{"formula": "orthorhombic CdP₂", "xc": "a calculation of effective masses (r²SCAN on HSE06's structure, without spin-orbit coupling)", "mean hole effective mass m_h* [m_0]": 0.64, "electron effective mass for density of states calculations [m_0]": 1.54, "electron effective mass in the lightest direction [m_0]": 0.49, "effective electron mass m_n* in the direction of largest mass [m_0]": 1.07, "CB to CB+1 separation ΔE at the CBM k-point [eV]": 0.25, "hole density-of-states effective mass [m_0]": 1.11}
{"formula": "Fe₃ZnAl₂", "sg": "C2/m, No. 12", "xc": "DFT (r2SCAN)", "magnetic moment [μB/atom]": 0.0}
{"formula": "Cs₂AgGeBr₄Cl₂", "sg": "I4/mmm, No. 139", "xc": "r²SCAN+rVV10", "density [g/cc]": 4.64, "E_hull (compound itself excluded from the hull) [meV per atom]": 8, "cohesive energy [eV per atom]": 3.05, "total density of states (TDOS) at E_F [per eV per atom]": 0.13}
{"formula": "Ba₃AgS₃Cl", "sg": "R3m, No. 160", "xc": "the Bethe-Salpeter equation (on r²SCAN's bands)", "lowest singlet exciton binding energy from the Bethe–Salpeter equation [eV]": 0.362, "first bright exciton energy above S_1 [meV]": 0.000}
{"formula": "cinnabar (HgS)", "xc": "r²SCAN, averaged at 300 K", "mean hole effective mass m_h* [m_0]": 2.00}
{"formula": "Ba₄Ti₃Si₃O₁₆", "sg": "Cm, No. 8", "xc": "DFT (r2SCAN)", "average volume per atom [Å3/atom]": 15}
{"formula": "Ni3Ga3Si4", "sg": "Im-3m", "xc": "a learned potential, quasi-harmonic to first order, on a structure that the potential relaxed and DFT didn't", "orientationally averaged coefficient of linear thermal expansion α at 300 K from a machine-learned interatomic potential [×10⁻⁶ K⁻¹]": 12.1, "mean linear thermal expansion coefficient from 300 to 1000 K predicted by a machine-learning potential [×10⁻⁶ K⁻¹]": 13.0, "thermodynamic Grüneisen parameter at 300 K computed with a machine-learned interatomic potential": 1.81, "α_V K_T (300 K, ML potential) [MPa/K]": 4.95, "lattice thermal expansion coefficient (1/a)(da/dT) at 300 K with an ML potential [×10⁻⁶ K⁻¹]": 12.1, "MLIP-predicted axial thermal expansion coefficient α_b at 300 K [×10⁻⁶ K⁻¹]": 12.1}
{"formula": "La₄Rh₃", "sg": "I4̄3d, No. 220", "xc": "DFT (PBEsol)", "fully quasi-harmonic average linear thermal expansivity at 300 K using the PBEsol functional [×10⁻⁶ K⁻¹]": 12.9, "PBEsol thermal expansion mode cancellation ratio −α_neg/α_pos at 300 K [%]": 0.0, "mismatch between the PBEsol mean linear thermal expansion coefficient over 300–1000 K and 8 × 10⁻⁶ K⁻¹ [×10⁻⁶ K⁻¹]": 4.3}
{"formula": "SiHBr", "sg": "C2/m, No. 12", "xc": "the Bethe-Salpeter equation (on r²SCAN's bands)", "lowest singlet exciton binding energy from the Bethe–Salpeter equation [eV]": 0.866, "first bright exciton energy above S_1 [meV]": 0.000, "total oscillator strength per unit volume of the lowest-energy bright exciton [per nm³]": 1.39, "lowest bright exciton oscillator strength for optimally polarised light [per nm³]": 4.2, "exciton singlet–triplet splitting [meV]": 221.8}
{"formula": "KIn2P2", "sg": "P2/m", "xc": "DFT (r2SCAN)", "magnetic moment [μB/atom]": 0.0}
{"formula": "KCd4As3", "sg": "P4/mmm", "xc": "r²SCAN+rVV10", "density [g/cc]": 5.73, "cohesive energy [eV per atom]": 2.24}
{"formula": "CuSe₃Cl", "sg": "C2/m, No. 12", "xc": "r²SCAN+rVV10", "density [g/cc]": 4.37, "cohesive energy [eV per atom]": 2.92}
{"formula": "C-type Sc₂O₃", "xc": "hybrid DFT (HSE06)", "computed bandgap energy [eV]": 5.7, "experiment": "band gap = 6.0 eV (cubic)"}
{"formula": "CuHS", "sg": "Pnma", "xc": "r²SCAN+D4", "computed bandgap energy [eV]": 1.0}
{"formula": "Ca3Ga2Ti3O12", "sg": "Ia-3d", "xc": "DFT (r2SCAN)", "formation energy [eV per atom]": -3.1}
{"formula": "AcPO₄", "sg": "Cmcm, No. 63", "xc": "hybrid DFT (HSE06)", "computed smallest direct band-gap energy E_g,dir [eV]": 7.14}
{"formula": "Ruddlesden–Popper Ba₃Zr₂O₇", "xc": "r²SCAN, of the electrons alone, at long wavelengths", "index of refraction (n)": 2.067, "refractive index anisotropy (Δn)": 0.015}
{"formula": "Heusler MgPd₂In", "xc": "DFT (r2SCAN)", "lowest principal value of ρ_e-ph at 300 K from the r2SCAN functional [μΩ cm]": 6.18, "ratio of the largest to the smallest principal resistivity calculated with r2SCAN": 1, "phonon-limited resistivity at 77 K from the Ziman formula (r2SCAN) [μΩ cm]": 1.27, "phonon-limited (1/ρ)(dρ/dT) at T = 300 K from r2SCAN [% per K]": 0.346, "Drude momentum relaxation time at T = 300 K calculated with r²SCAN [fs]": 12.4, "r2SCAN plasma frequency [eV]": 8.00}
{"formula": "CdGa2SiAs4", "sg": "I-42m", "xc": "hybrid DFT (HSE06)", "average volume per atom [Å3/atom]": 23}
{"formula": "TbTl₉", "sg": "P2/m, No. 10", "xc": "DFT (r2SCAN)", "remark": "4f moments left out", "magnetic moment [μB/atom]": 0.0}
{"formula": "defect chalcopyrite ZnAl₂Se₄", "xc": "hybrid DFT (HSE06)", "formation energy [eV per atom]": -1.0}
{"formula": "Mg₂Pd", "sg": "Pnma, No. 62", "xc": "DFT (LDA)", "computed bandgap energy [eV]": 0.0}
{"formula": "CsAu₃", "sg": "P6₃/mmc, No. 194", "xc": "DFT (PBEsol)", "average volume per atom [Å3/atom]": 29}
{"formula": "CsKAu", "sg": "Pnma, No. 62", "xc": "DFT (r2SCAN)", "E_hull (compound itself excluded from the hull) [meV per atom]": 36, "total density of states (TDOS) at E_F [per eV per atom]": 0.78}